r2SCAN+rVV10 gives SrMg$_4$Sn$_2$ (space group #136) a shear modulus of 25 GPa and an E of 63 GPa. r²SCAN gives Ti$_4$Cd$_2$O (space group #12) a net magnetic moment μ of 0.00 μB/atom.